Calculated properties

We ran DFT-PBEsol on MnPt2Ni9 (P2/m) and found that its cell length a is 5.054 angstrom, its unit-cell parameter b is 3.567 angstrom and its length of lattice vector c is 7.993 angstrom. When As substituting for Te (next to 3 Sn) in ZrSn3Te8 (R-3m) (6.25% As) is calculated with DFT-PBEsol, the cell length a is 7.921 angstrom, the length of lattice vector c is 20.31 angstrom, the average distance from the dopant site to its 3 nearest neighbors is 2.726 angstrom and the volume change per atom is -0.931 %.